Simulation summary

* amorphous InGaZnO4 of low density (5.24 g/cm³), O atom (bonded to 2 In, 1 Ga and 1 Zn; 3.03 Å from the defect) at interstitial H (charge +1; as a hydroxyl; nearest metals Ga at 2.3 Å, Zn at 2.6 Å, Zn at 2.8 Å, Ga at 3.3 Å and In at 3.5 Å): r2SCAN (remark: not checked against measurements; a learned potential made the glass; without the cell's charged background, about 0.2 eV higher per unit of positive charge; with the core hole its sign may differ) O 1s BE shift (initial state only) vs. mean O BE of the defect-free film 0.61 eV, change in the atom's initial-state O 1s binding energy on introducing the defect 0.41 eV
* amorphous In-Ga-Zn-O (In:Ga:Zn = 5:1:3), O atom (bonded to 2 In and 1 Zn; to 2 In, 1 Ga and 1 Zn without the defect; 3.64 Å from the defect) at interstitial H (charge +1; as a hydroxyl; nearest metals In at 2.5 Å, In at 2.7 Å, Zn at 2.8 Å, In at 2.9 Å and In at 3.0 Å): r2SCAN (remark: not checked against measurements; a learned potential made the glass; without the cell's charged background, about 0.2 eV higher per unit of positive charge; with the core hole its sign may differ) O 1s BE shift (initial state only) vs. mean O BE of the defect-free film -0.13 eV, change in the atom's initial-state O 1s binding energy on introducing the defect -0.11 eV
* amorphous gallium zinc oxide with an atomic Ga:Zn ratio of 1:5, O atom (bonded to 2 Ga and 1 Zn; 3.08 Å from the defect) at interstitial H (charge -1; as H on metal; nearest metals Zn at 1.7 Å, Zn at 2.0 Å, Zn at 2.2 Å, Zn at 3.0 Å and Ga at 3.2 Å): r2SCAN (remark: not checked against measurements; a learned potential made the glass; usually not the lowest form at this charge; without the cell's charged background, about 0.2 eV higher per unit of positive charge; with the core hole its sign may differ) O 1s BE shift (initial state only) vs. mean O BE of the defect-free film 0.16 eV, change in the atom's initial-state O 1s binding energy on introducing the defect -0.04 eV
* amorphous In-Ga-Zn oxide (In:Ga:Zn = 2:1:1), O atom (bonded to 2 In and 1 Zn; to 3 In and 1 Zn without the defect; 3.81 Å from the defect) at an O vacancy holding one H (charge -1; as H on metal; the missing O was bonded to 4 In; nearest metals In at 1.9 Å, In at 2.4 Å, In at 2.7 Å, In at 2.9 Å and In at 3.5 Å): r2SCAN (remark: not checked against measurements; a learned potential made the glass; it may ionize in a larger cell; metals trap two of the electrons, and in HSE06 such forms are almost never as stable as charge +1; without the cell's charged background, about 0.2 eV higher per unit of positive charge; with the core hole its sign may differ) O 1s BE shift (initial state only) vs. mean O BE of the defect-free film -0.51 eV, change in the atom's initial-state O 1s binding energy on introducing the defect -0.34 eV
* amorphous indium gallium oxide with an atomic In:Ga ratio of 2:1, O atom (bonded to 4 In; to 3 In without the defect; 2.77 Å from the defect) at interstitial H (charge -1; as H on metal; nearest metals In at 1.9 Å, Ga at 2.4 Å, In at 2.6 Å, Ga at 2.9 Å and In at 3.0 Å): r2SCAN (remark: not checked against measurements; a learned potential made the glass; usually not the lowest form at this charge; without the cell's charged background, about 0.2 eV higher per unit of positive charge; with the core hole its sign may differ) O 1s BE shift (initial state only) vs. mean O BE of the defect-free film 0.47 eV, change in the atom's initial-state O 1s binding energy on introducing the defect 0.16 eV
* amorphous In-Ga-Zn oxide (In:Ga:Zn = 4:2:3), O atom (bonded to 1 In, 2 Ga and 1 Zn; 3.43 Å from the defect) at interstitial H (charge -1; as H on metal; nearest metals Zn at 1.7 Å, Zn at 1.8 Å, In at 2.4 Å, In at 3.2 Å and Ga at 3.2 Å): r2SCAN (remark: not checked against measurements; a learned potential made the glass; usually not the lowest form at this charge; includes a lasting rearrangement of the glass; without the cell's charged background, about 0.2 eV higher per unit of positive charge; with the core hole its sign may differ) O 1s BE shift (initial state only) vs. mean O BE of the defect-free film 1.06 eV, change in the atom's initial-state O 1s binding energy on introducing the defect 0.00 eV
* amorphous In-Zn oxide (In:Zn = 1:1), O atom (bonded to 2 In and 1 Zn; 3.14 Å from the defect) at an O vacancy holding two H (charge 0; as two H on metals; the missing O was bonded to 4 In; nearest metals In at 2.1 Å, In at 2.2 Å, In at 2.2 Å, In at 2.3 Å and Zn at 3.5 Å): r2SCAN (remark: not checked against measurements; a learned potential made the glass; with the core hole its sign may differ) O 1s BE shift (initial state only) vs. mean O BE of the defect-free film -0.06 eV, change in the atom's initial-state O 1s binding energy on introducing the defect -0.11 eV
* amorphous indium zinc oxide with an atomic In:Zn ratio of 1:3, O atom (bonded to 1 In and 3 Zn; to 1 In and 2 Zn without the defect; 3.33 Å from the defect) at interstitial H (charge -1; as a hydroxyl; nearest metals Zn at 2.3 Å, Zn at 2.3 Å, Zn at 2.4 Å, Zn at 2.5 Å and Zn at 2.7 Å): r2SCAN (remark: not checked against measurements; a learned potential made the glass; it may ionize in a larger cell; metals trap two of the electrons, and in HSE06 such forms are almost never as stable as charge +1; includes a lasting rearrangement of the glass; without the cell's charged background, about 0.2 eV higher per unit of positive charge; with the core hole its sign may differ) O 1s BE shift (initial state only) vs. mean O BE of the defect-free film -0.32 eV, change in the atom's initial-state O 1s binding energy on introducing the defect -0.15 eV
* amorphous In-Ga-Zn-O (In:Ga:Zn = 1:2:1), O atom (neighbours Ga at 1.87 Å (which has 5 O), Zn at 1.97 Å (3 O), Zn at 2.04 Å (4 O), In at 2.40 Å (6 O); 2.4 Å from the defect) at an O vacancy (charge 0; the missing O was bonded to 1 Ga and 3 Zn; nearest metals Zn at 1.5 Å, Zn at 1.6 Å, Zn at 1.6 Å, Ga at 2.7 Å and In at 3.5 Å): r2SCAN (remark: not checked against measurements; a learned potential made the glass; with the core hole its sign may differ) O 1s BE shift (initial state only) vs. mean O BE of the defect-free film -0.37 eV, change in the atom's initial-state O 1s binding energy on introducing the defect 0.50 eV
* amorphous In-Ga-Zn-O (In:Ga:Zn = 1:3:2), O atom (bonded to 1 In, 2 Ga and 1 Zn; 3.22 Å from the defect) at an O vacancy (charge +2; the missing O was bonded to 2 In and 1 Ga; nearest metals Ga at 2.0 Å, Ga at 2.4 Å, In at 2.4 Å, In at 3.0 Å and Ga at 3.0 Å): r2SCAN (remark: not checked against measurements; a learned potential made the glass; includes a lasting rearrangement of the glass; without the cell's charged background, about 0.2 eV higher per unit of positive charge; with the core hole its sign may differ) O 1s BE shift (initial state only) vs. mean O BE of the defect-free film 1.08 eV, change in the atom's initial-state O 1s binding energy on introducing the defect 0.11 eV
* amorphous In2O3, O atom (bonded to 4 In; 3.81 Å from the defect) at an O vacancy (charge +2; the missing O was bonded to 3 In; nearest metals In at 2.1 Å, In at 2.1 Å, In at 2.3 Å, In at 3.5 Å and In at 3.6 Å): r2SCAN (remark: not checked against measurements; a learned potential made the glass; includes a lasting rearrangement of the glass; without the cell's charged background, about 0.2 eV higher per unit of positive charge; with the core hole its sign may differ) O 1s BE shift (initial state only) vs. mean O BE of the defect-free film 0.44 eV, change in the atom's initial-state O 1s binding energy on introducing the defect 0.22 eV
* amorphous gallium zinc oxide with an atomic Ga:Zn ratio of 5:1, O atom (bonded to 3 Ga; 3.98 Å from the defect) at an O vacancy holding two H (charge +2; as one H on metal and a hydroxyl; the missing O was bonded to 2 Ga and 2 Zn; nearest metals Ga at 1.8 Å, Zn at 2.2 Å, Ga at 2.3 Å, Zn at 2.5 Å and Ga at 3.2 Å): r2SCAN (remark: not checked against measurements; a learned potential made the glass; without the cell's charged background, about 0.2 eV higher per unit of positive charge; with the core hole its sign may differ) O 1s BE shift (initial state only) vs. mean O BE of the defect-free film 0.06 eV, change in the atom's initial-state O 1s binding energy on introducing the defect 0.26 eV
* amorphous In-Ga-Zn-O (In:Ga:Zn = 2:2:1), O atom (bonded to 2 In and 2 Ga; 3.33 Å from the defect) at interstitial H (charge +1; as a hydroxyl; nearest metals Ga at 2.4 Å, Ga at 2.4 Å, In at 2.9 Å, In at 3.1 Å and Ga at 3.1 Å): r2SCAN (remark: not checked against measurements; a learned potential made the glass; without the cell's charged background, about 0.2 eV higher per unit of positive charge; with the core hole its sign may differ) O 1s BE shift (initial state only) vs. mean O BE of the defect-free film 0.58 eV, change in the atom's initial-state O 1s binding energy on introducing the defect 0.17 eV
* amorphous In-Ga-Zn-O (In:Ga:Zn = 2:1:2), O atom (bonded to 2 Ga and 2 Zn; to 2 Ga and 1 Zn without the defect; 3.02 Å from the defect) at interstitial H (charge -1; as a hydroxyl; nearest metals Ga at 2.4 Å, Zn at 2.4 Å, Zn at 2.6 Å, Zn at 2.7 Å and Zn at 2.9 Å): r2SCAN (remark: not checked against measurements; a learned potential made the glass; metals trap two of the electrons, and in HSE06 such forms are almost never as stable as charge +1; includes a lasting rearrangement of the glass; without the cell's charged background, about 0.2 eV higher per unit of positive charge; with the core hole its sign may differ) O 1s BE shift (initial state only) vs. mean O BE of the defect-free film 0.03 eV, change in the atom's initial-state O 1s binding energy on introducing the defect 0.12 eV
* amorphous In-Ga-Zn-O (In:Ga:Zn = 2:1:3), O atom (bonded to 1 Ga and 3 Zn; 3.46 Å from the defect) at interstitial H (charge -1; as H on metal; nearest metals Zn at 1.6 Å, Zn at 1.9 Å, Zn at 2.8 Å, Zn at 3.0 Å and In at 3.1 Å): r2SCAN (remark: not checked against measurements; a learned potential made the glass; the structure isn't a minimum in HSE06; usually not the lowest form at this charge; without the cell's charged background, about 0.2 eV higher per unit of positive charge; with the core hole its sign may differ) O 1s BE shift (initial state only) vs. mean O BE of the defect-free film 0.41 eV, change in the atom's initial-state O 1s binding energy on introducing the defect 0.24 eV
* amorphous indium zinc oxide with an atomic In:Zn ratio of 5:1, O atom (bonded to 3 In and 1 Zn; 2.93 Å from the defect) at an O vacancy (charge 0; the missing O was bonded to 4 In; nearest metals In at 2.1 Å, In at 2.2 Å, In at 2.6 Å, In at 2.7 Å and Zn at 3.3 Å): r2SCAN (remark: not checked against measurements; a learned potential made the glass; the structure isn't a minimum in HSE06; with the core hole its sign may differ) O 1s BE shift (initial state only) vs. mean O BE of the defect-free film 0.35 eV, change in the atom's initial-state O 1s binding energy on introducing the defect 0.00 eV
* amorphous In-Ga oxide (In:Ga = 1:2), O atom (bonded to 2 In and 1 Ga; 2.71 Å from the defect) at an O vacancy holding one H (charge +1; as H on metal; the missing O was bonded to 1 In and 2 Ga; nearest metals Ga at 1.9 Å, Ga at 2.0 Å, In at 2.3 Å, In at 3.3 Å and Ga at 3.5 Å): r2SCAN (remark: not checked against measurements; a learned potential made the glass; without the cell's charged background, about 0.2 eV higher per unit of positive charge; with the core hole its sign may differ) O 1s BE shift (initial state only) vs. mean O BE of the defect-free film -0.41 eV, change in the atom's initial-state O 1s binding energy on introducing the defect 0.19 eV
* amorphous In-Ga-Zn oxide (In:Ga:Zn = 1:1:4), O atom (bonded to 2 In, 1 Ga and 1 Zn; 2.83 Å from the defect) at an O vacancy holding one H (charge -1; as H on metal; the missing O was bonded to 1 In and 3 Zn; nearest metals Zn at 1.6 Å, Zn at 1.8 Å, In at 2.0 Å, Zn at 2.1 Å and Zn at 3.5 Å): r2SCAN (remark: not checked against measurements; a learned potential made the glass; it may ionize in a larger cell; metals trap two of the electrons, and in HSE06 such forms are almost never as stable as charge +1; without the cell's charged background, about 0.2 eV higher per unit of positive charge; with the core hole its sign may differ) O 1s BE shift (initial state only) vs. mean O BE of the defect-free film 0.46 eV, change in the atom's initial-state O 1s binding energy on introducing the defect -0.03 eV
* amorphous indium gallium oxide with an atomic In:Ga ratio of 1:5, O atom (bonded to 3 Ga; 3.28 Å from the defect) at an O vacancy holding two H (charge 0; as two H on metals; the missing O was bonded to 3 Ga; nearest metals Ga at 2.0 Å, Ga at 2.0 Å, Ga at 2.5 Å, Ga at 3.2 Å and Ga at 3.6 Å): r2SCAN (remark: not checked against measurements; a learned potential made the glass; with the core hole its sign may differ) O 1s BE shift (initial state only) vs. mean O BE of the defect-free film -0.15 eV, change in the atom's initial-state O 1s binding energy on introducing the defect -0.03 eV
* amorphous In-Ga-Zn-O (In:Ga:Zn = 3:1:2), O atom (bonded to 2 In, 1 Ga and 1 Zn; 2.87 Å from the defect) at an O vacancy holding one H (charge +1; as H on metal; the missing O was bonded to 3 In; nearest metals In at 2.0 Å, In at 2.0 Å, In at 2.2 Å, Ga at 3.5 Å and Zn at 3.7 Å): r2SCAN (remark: not checked against measurements; a learned potential made the glass; without the cell's charged background, about 0.2 eV higher per unit of positive charge; with the core hole its sign may differ) O 1s BE shift (initial state only) vs. mean O BE of the defect-free film 0.32 eV, change in the atom's initial-state O 1s binding energy on introducing the defect 0.22 eV
* amorphous In-Ga-Zn-O (In:Ga:Zn = 1:3:6), O atom (bonded to 1 Ga and 3 Zn; 2.95 Å from the defect) at interstitial H (charge -1; as a hydroxyl; nearest metals Zn at 2.4 Å, Zn at 2.4 Å, Zn at 2.6 Å, Ga at 2.7 Å and Ga at 2.8 Å): r2SCAN (remark: not checked against measurements; a learned potential made the glass; metals trap two of the electrons, and in HSE06 such forms are almost never as stable as charge +1; includes a lasting rearrangement of the glass; without the cell's charged background, about 0.2 eV higher per unit of positive charge; with the core hole its sign may differ) O 1s BE shift (initial state only) vs. mean O BE of the defect-free film 0.35 eV, change in the atom's initial-state O 1s binding energy on introducing the defect 0.10 eV
* amorphous indium zinc oxide with an atomic In:Zn ratio of 1:5, O atom (bonded to 4 Zn; 3.88 Å from the defect) at interstitial H (charge -1; as a hydroxyl; nearest metals Zn at 2.3 Å, Zn at 2.3 Å, In at 2.5 Å, Zn at 2.6 Å and Zn at 2.6 Å): r2SCAN (remark: not checked against measurements; a learned potential made the glass; it may ionize in a larger cell; metals trap two of the electrons, and in HSE06 such forms are almost never as stable as charge +1; includes a lasting rearrangement of the glass; without the cell's charged background, about 0.2 eV higher per unit of positive charge; with the core hole its sign may differ) O 1s BE shift (initial state only) vs. mean O BE of the defect-free film -0.64 eV, change in the atom's initial-state O 1s binding energy on introducing the defect -0.11 eV
* amorphous In-Ga oxide (In:Ga = 3:1), O atom (bonded to 4 In; 3.67 Å from the defect) at an O vacancy (charge +2; the missing O was bonded to 3 In and 1 Ga; nearest metals In at 2.2 Å, Ga at 2.3 Å, In at 2.3 Å, In at 2.8 Å and Ga at 3.1 Å): r2SCAN (remark: not checked against measurements; a learned potential made the glass; without the cell's charged background, about 0.2 eV higher per unit of positive charge; with the core hole its sign may differ) O 1s BE shift (initial state only) vs. mean O BE of the defect-free film -0.19 eV, change in the atom's initial-state O 1s binding energy on introducing the defect 0.04 eV
* amorphous indium gallium oxide with an atomic In:Ga ratio of 1:1, O atom (bonded to 1 In and 3 Ga; 2.66 Å from the defect) at an O vacancy holding two H (charge 0; as two H on metals; the missing O was bonded to 1 In and 2 Ga; nearest metals Ga at 1.8 Å, In at 2.1 Å, Ga at 2.9 Å, Ga at 3.0 Å and Ga at 3.3 Å): r2SCAN (remark: not checked against measurements; a learned potential made the glass; includes a lasting rearrangement of the glass; with the core hole its sign may differ) O 1s BE shift (initial state only) vs. mean O BE of the defect-free film -0.06 eV, change in the atom's initial-state O 1s binding energy on introducing the defect -0.06 eV
* amorphous In-Ga-Zn-O (In:Ga:Zn = 4:1:1), O atom (bonded to 2 In and 1 Ga; 3.39 Å from the defect) at an O vacancy holding one H (charge +1; as H on metal; the missing O was bonded to 2 In and 2 Ga; nearest metals Ga at 1.8 Å, Ga at 2.0 Å, In at 2.3 Å, In at 2.4 Å and Ga at 3.4 Å): r2SCAN (remark: not checked against measurements; a learned potential made the glass; without the cell's charged background, about 0.2 eV higher per unit of positive charge; with the core hole its sign may differ) O 1s BE shift (initial state only) vs. mean O BE of the defect-free film -0.69 eV, change in the atom's initial-state O 1s binding energy on introducing the defect 0.22 eV
* amorphous In-Ga-Zn-O (In:Ga:Zn = 10:1:1), O atom (bonded to 4 In; 3.30 Å from the defect) at an O vacancy (charge +2; the missing O was bonded to 3 In; nearest metals In at 1.9 Å, In at 2.2 Å, In at 2.6 Å, In at 3.5 Å and In at 3.7 Å): r2SCAN (remark: not checked against measurements; a learned potential made the glass; the structure isn't a minimum in HSE06; includes a lasting rearrangement of the glass; without the cell's charged background, about 0.2 eV higher per unit of positive charge; with the core hole its sign may differ) O 1s BE shift (initial state only) vs. mean O BE of the defect-free film 0.24 eV, change in the atom's initial-state O 1s binding energy on introducing the defect 0.04 eV